Computed values

We ran RPBE on Cl2 on a (2×1)-O overlayer at threefold hollows on W(110), θ_O = 1/2 ML (coverage 0.88 per nm², reacted: split into 2 × Cl (on W), 1 Cl-Cl bond opened) and found that its shortest bond from adsorbate Cl to surface W is 2.50 Å.